Calculated properties

The (10-10) surface of Y3PtPd2In3 (P-62m) (19.7 Å film) was studied in r²SCAN, where its surface energy equals 1.35 J/m². the InSnAuSe3 (110) surface (No. 63) (11.5 Å slab) was studied in GAM (remark: doubtful: it includes the strain energy of another functional's geometry), where its surface energy equals 0.12 J/m². Al2Cu12MgLi (No. 44) was studied in r²SCAN, where its density equals 7.236 g/cm³, its mean distance to the nearest neighbour equals 2.542 Å, its lattice constant a equals 5.152 Å, its lattice constant b equals 8.447 Å, its lattice constant c equals 8.940 Å and its mean distance from Mg to its 12 nearest neighbours equals 2.612 Å. Within PET-OMat-S (machine-learned potential), an I substitutional on S (next to 3 W) in MoWS2Te2 (No. 11) (1/8 substitution) (remark: doubtful: it includes the strain energy of another functional's geometry) is found to have a substitution energy of 0.77 eV. AlRu2BiO6 (No. 146) was studied in AM05, where its density of states within about 0.4 eV of the Fermi level equals 0.573 states/eV per atom, its spin polarisation near the Fermi level equals -39.59 % and its largest spin moment on one atom equals 0.825 μB. A neutral vacant Se site (next to 2 Cd, 2 Pb and 2 Sn) in Sn2CdPb3Se6 (No. 1) (24-atom supercell, referenced to the pure elements) was studied in DFT-LDA (remark: doubtful: it includes the strain energy of another functional's geometry), where its formation energy equals 2.04 eV. Within GGA-PBEsol, Y4SiPTeSe (P2/m) is found to have a bulk modulus of 76 GPa. Nb2Ru4LiIn (P4/mmm) was studied in r²SCAN, where its density of states within about 0.4 eV of the Fermi level equals 0.730 states/eV per atom and its energy of mixing from NbRu2Li and NbRu2In in the Fm-3m structure equals 34.19 meV/atom. Within GGA-PBEsol, a Ru substitutional on Rh in AuRh2La5 (No. 69) (1/8 substitution) is found to have a lattice constant a of 11.04 Å, a lattice constant b of 11.04 Å, a lattice constant c of 13.84 Å, a mean distance from the doped site to its 9 nearest neighbours of 2.976 Å and a change in volume per atom of -0.128 %. The (11-20) surface of CsGeBiBr6 (P312) (3.6 Å film) was studied in HSE, where its calculated band gap equals 3.30 eV. the HfIn2Cl2Br4 (001) surface (No. 12) (6.0 Å slab) was studied in r²SCAN, where its surface energy equals 0.05 J/m². An In substitutional on Mn in a sheet of HMnCl3 (1/6 substitution) was studied in HSE (remark: not the ground state), where its calculated widest gap near the Fermi level equals 1.941 eV, its calculated gap between filled and empty levels equals 1.204 eV, its net spin moment of the cell equals 26 μB and its largest spin moment on one atom equals 4.582 μB.